1. loss of one H atom from adsorbed CH2CHCH2 to the Mo(321) surface, leaving CH2CCH2* and H*: rev-vdW-DF2 transition-state C–H bond length for the bond being broken 1.67 Å, abs(ν_imag) at the TS, rigid slab 921 cm^-1, net Bader charge of the adsorbate at the transition state -1.26 e, ZPE difference between transition state and initial state -0.22 eV
2. slab model of the orthorhombic Pca21 ZrO2 (101) surface (free-standing, 8 cation layers), polar c axis, 1 O²⁻ moved from the negative face to the positive face per 1×2 surface supercell of 74 Å²: one-shot HSE06 on r2SCAN+rVV10 orbitals and geometries (remark: not checked against measurements; the k-mesh can miss a band edge) IE (positive polar face) 7.27 eV, IE of the P⁻ face 6.87 eV, electron affinity (positive polarization face) 2.33 eV, Eea (negatively polarised face) 1.92 eV, calculated energy gap (counting any surface states) 4.94 eV
3. the gas-phase dissociative electron attachment e⁻ + GaMe(OEt) → GaMe + OEt⁻: r2SCAN-D4//ωB97X-D3(BJ) (remark: not checked against measurements) reaction threshold energy from thermochemistry at 0 K 0.84 eV
4. O_i defect in a TiN(001)/a-Al2O3/TiN(001) capacitor stack with an added O areal density of 5.2 nm⁻², distance 9.0 Å to the electrode's outermost atomic plane, interface 2, in the a-Al2O3 layer, 8.6×10¹³ cm⁻²: LAK (remark: one site in one model; includes a wider rearrangement of the stack; a lone defect's would differ; only one void was searched; not checked against measurements) E_form (EF = electrode Fermi level, μ referenced to molecular O2) -0.10 eV
5. a free-standing (101) film of 8 cation layers cut from polar orthorhombic (Pca21) HfO2, polar axis c, at +1.5% biaxial strain, bare: r2SCAN+rVV10 (remark: not checked against measurements; it may have no barrier to the lower form; only metastable) average net cation charge from Bader analysis in cation layer 7, counted from the face with positive bound charge 2.65 e, average net cation charge from Bader analysis in cation layer 8, counted from the face with positive bound charge 2.58 e
6. InGaZnO4 quenched into the amorphous state at 3 K ps⁻¹, Ga atom (bonded to 4 O; 3.61 Å from the defect) at an O vacancy holding two H (charge 0; as two H on metals; the missing O was bonded to 1 In, 1 Ga and 1 Zn; nearest metals Zn at 2.1 Å, In at 2.1 Å, Zn at 2.7 Å, Ga at 3.0 Å and Ga at 3.1 Å): r²SCAN (remark: not checked against measurements; a learned potential made the glass; with the core hole its sign may differ) initial-state contribution to the Ga 1s binding energy shift from the average over Ga atoms in the defect-free film 0.38 eV, initial-state chemical shift of the Ga 1s XPS binding energy from the same atom's defect-free value -0.14 eV
7. gaseous NiS, name: nickel monosulfide: ωB97M-V//ωB97X-D3(BJ) positive-ion energy change on relaxing from the neutral's geometry -0.03 eV
8. V_O in a-In-Ga-O (In:Ga = 1:1), simulation cell of 180 atoms, sample ID 2: DD-PBE0 + transition-state theory with r2SCAN prefactors (remark: a learned potential made the glass; not checked against measurements; corrected for the glass's own relaxation) diffusion activation energy of the defect (charge state +2, 100–400 °C) 1.20 eV, Arrhenius pre-exponential of the diffusivity as log10(D0 in cm²/s), q = +2, T = 100–400 °C -1.6
9. clean tungsten (110) surface, reaction MoF6 → MoF6* (between the inhibitors) at a full inhibitor layer of acetylacetone (enol) (bound by Hacac → C5H7O2* + ½ H2; 2.7 per nm²), cell footprint 1.48 nm², gas pressure set to 10 Pa: transition-state theory on optB88-vdW//r2SCAN+rVV10 (remark: not checked against measurements; each molecule is taken to wait as the bound ion; from a constrained structure, not a true saddle; the adsorbed precursor is ionized, so this holds only at about one per cell; the inhibitors move aside, over an unknown barrier; the product can fall back, so it assumes a further step that takes 1 s; the top may be a constrained point on the way into the layer; with estimated vibrations) log10 of the site-normalized net reaction rate in s⁻¹ at 250 °C, with competing channels neglected -0.5, log10 of the site-normalized net reaction rate in s⁻¹ at 400 °C, with competing channels neglected -2.6, log10 of the site-normalized net reaction rate in s⁻¹ at 550 °C, with competing channels neglected -4.4
10. Ni(CH2CHCH)* on Al/Ni-terminated NiAl(110): optB88-vdW//rev-vdW-DF2 (remark: the same calculation in rev-vdW-DF2 missed its lab check) formation energy w.r.t. Ni(s) + CH4(g) + H2(g) 3.83 eV
11. Ta(110) with adsorbed Cl2 and no other surface species or termination layer, coverage 0.81 per nm², reacted: split into 2 × Cl (on Ta), 1 Cl-Cl bond opened: r2SCAN+rVV10 nonlocal correlation contribution to the adsorption energy (dispersion) -0.33 eV
12. diamond cubic silicon, substitutional Be dopant, 1E20 defects/cc, defect charge -2, free-carrier scattering off: HSE06 (partly with r2SCAN force constants) + T-matrix and Boltzmann transport (remark: the same calculation in r2SCAN missed its lab check on dopants that give free carriers) average phonon-defect scattering rate at 1 THz due to the mass difference only 0.012 ns⁻¹, average phonon-defect scattering rate at 1.5 THz due to the mass difference only 0.060 ns⁻¹, average phonon-defect scattering rate at 2 THz due to the mass difference only 0.20 ns⁻¹, average phonon-defect scattering rate at 3 THz due to the mass difference only 1.2 ns⁻¹, average phonon-defect scattering rate at 4 THz due to the mass difference only 7.2 ns⁻¹, average phonon-defect scattering rate at 6 THz due to the mass difference only 30 ns⁻¹
13. polar Pca2₁ HfO2 containing Be on 3.12% of cation sites together with compensating O-site vacancies on 1.56% of O sites, film orientation (001), biaxial strain 0%, alloy model: one Hf31BeO63 SQS, domain state: single, tensor axes: 1 = long axis, 3 = P direction from the fluorite reference: r2SCAN+rVV10 (remark: not checked against measurements) piezoelectric coefficient e33 -1.64 C m⁻², piezoelectric coefficient e31 -1.52 C m⁻², piezoelectric coefficient e32 -1.48 C m⁻², piezoelectric coefficient e15 -0.16 C m⁻², piezoelectric coefficient e24 0.57 C m⁻²
14. wurtzite aluminum nitride, Al vacancy adjacent to an Y dopant on an Al site, M_tot = 2 μ_B at q = -1, M_tot = 1 μ_B at q = -2, metastable state at q = -2: HSE06 (remark: the carrier changes its orbital on the way; from an extrapolated curve; such barriers missed their lab check, and real ones can be far lower) ΔEb for electron capture, q = -1 (classical, from potential energy curves along the configuration coordinate) 2.16 eV
15. gaseous InMe2(NC4H8), name: dimethyl(pyrrolidino)indium: ωB97M-V//ωB97X-D3(BJ) (remark: not checked against measurements) ionization energy without geometry relaxation 7.39 eV, adiabatic ionization potential 6.72 eV, adiabatic electron affinity 0.33 eV, anion VDE 1.12 eV
16. onefold-coordinated O atom bonded to a single Hf near the interface of amorphous HfO2 on monolayer MoS2, depth in a-HfO2 = 2.0 Å, relative to interface 1: HSE06+D3(BJ) (remark: one site in one model; this method missed its lab check) U_eff (q = 0) -0.09 eV
17. amorphous SiO2 film surface with an areal OH density of 4.1/nm², RuO4 adsorbed on a full inhibitor layer of methanesulfonic acid (bound by MeSO3H + OH* → CH3SO3* + H2O; 3.4 per nm²), cell footprint 1.45 nm², gas pressure set to 10 Pa: transition-state theory on HSE06-D3(BJ)//r2SCAN+rVV10 (remark: not checked against measurements; one patch of a glass that a learned potential made; the slab has a lower form; with estimated vibrations) log10 θ_mol,eq (fractional, non-reactive) at 250 °C -6.7
18. amorphous TiO2 film surface with an areal OH density of 4.1/nm², reaction Hf(MeCp)2Me(OMe) → Hf(MeCp)2(OMe)* + Me* (Hf(MeCp)2Me(OMe) = methoxo(methyl)bis(methylcyclopentadienyl)hafnium), cell footprint 1.46 nm², gas pressure set to 10 Pa: transition-state theory on optB88-vdW//r2SCAN+rVV10 (remark: r2SCAN+rVV10 missed its lab check on sticking probabilities; a lower path may exist; one patch of a glass that a learned potential made; the product can fall back, so it assumes a further step that takes 1 s; the saddle covers only part of the step; with estimated vibrations) log10 of the site-normalized net reaction rate in s⁻¹ at 150 °C, with competing channels neglected 0.0, log10 of the site-normalized net reaction rate in s⁻¹ at 250 °C, with competing channels neglected -3.0, log10 of the site-normalized net reaction rate in s⁻¹ at 350 °C, with competing channels neglected -5.4, log10 of the site-normalized net reaction rate in s⁻¹ at 450 °C, with competing channels neglected -7.1
19. unsupported ultrathin film of alpha-phase Ga2O3 (corundum, R-3c) consisting of 8 cation layers parallel to (01-12), Miller indices referred to a 5.0 × 5.0 × 13.4 Å cell, 1 HF adsorbed per 27 Å² surface cell on each side: PBEsol on r2SCAN+rVV10 geometries (remark: not checked against measurements) E_surf (mean of both faces, relative to the crystal and free HF at 0 K) 0.38 J m⁻², energy relative to the bulk β (C2/m) phase and free HF at 0 K 104.4 meV per cation, energy of the crystal that it was cut from relative to the bulk β (C2/m) phase 24.7 meV per cation, mean HF uptake energy per molecule, relative to the adsorbate-free film (negative if downhill) -1.673 eV
20. orthorhombic Pca2₁ HfO2 with Zr on 75% of cation sites, the dopants ordered in consecutive neighbouring cation planes perpendicular to the polar phase's a axis, Zr24Hf8O64 supercell, zero stress: r2SCAN+rVV10 unit-cell edge length a 5.261 Å, b-axis lattice constant 5.050 Å, unit-cell edge c 5.072 Å
21. reaction Cu(P(CH3)3)(acac)* → Cu(CH3C(O)CHC(CH2)O)(P(CH3)3)* + H* on Al-terminated θ-CuAl2(001), acac: acetylacetonate: rev-vdW-DF2 (remark: this method missed its lab check; a bond is so stretched that an adsorbate may be little more than its pieces; a reactant or product has no intact minimum) Ea from the adsorbed reactant 1.75 eV
22. gas-phase reaction Al(Me-amd)Cl2 → AlCl2 + Me-amd, Me-amd: N,N'-dimethylacetamidinate: ωB97M(2)//PBE0-D3(BJ) (remark: not checked against measurements) reaction enthalpy ΔrH at T = 298 K 520.6 kJ mol⁻¹
23. amorphous InGaZnO_x (In/Ga/Zn molar ratio 2/1/1), In atom (bonded to 6 O; 3.92 Å from the defect) at an O vacancy (charge 0; the missing O was bonded to 2 In, 1 Ga and 1 Zn; nearest metals Zn at 1.4 Å, In at 2.3 Å, In at 2.4 Å, Ga at 2.4 Å and Zn at 3.5 Å): r²SCAN (remark: not checked against measurements; a learned potential made the glass; it may ionize in a larger cell; with the core hole its sign may differ) initial-state contribution to the In 1s binding energy shift from the average over In atoms in the defect-free film -0.47 eV, initial-state chemical shift of the In 1s XPS binding energy from the same atom's defect-free value 0.03 eV
24. the reaction SiCl3N(CH3)2* → N(CH3)2* + SiCl3* on Si-terminated NbSi2(10-12): harmonic transition-state theory on RPBE//rev-vdW-DF2 log10 of the reverse reaction rate per site in s⁻¹ at unit coverages and 300 °C -5.8, log10 γ at 300 °C, γ = reaction probability per gas-surface collision -23.3